Simulation summary

DFT-r2SCAN predicts that La2Mg3Ba [P4/mmm] (-3% strain applied along the [110] axis) has a lowest q = 0 optical phonon frequency ν_opt (minus sign if imaginary) of 56.68 cm⁻¹.
DFT-PBEsol predicts that In3GaSbAs3 [Amm2] has a lowest q = 0 optical phonon frequency ν_opt (minus sign if imaginary) of 39.77 cm⁻¹.
DFT-r2SCAN predicts that CaCuO2 [P4/mmm] has a lowest q = 0 optical phonon frequency ν_opt (minus sign if imaginary) of 142.5 cm⁻¹.
DFT-r2SCAN predicts that MoZr5 [C2/m] (+2.4% biaxial strain in (001), no Poisson relaxation) has a lowest q = 0 optical phonon frequency ν_opt (minus sign if imaginary) of -44.63 cm⁻¹.